Calculated properties

formula  space group  functional  lattice parameter a [Å]  c [Å]
LiBaAlF6  P312  r2SCAN  5.121  5.497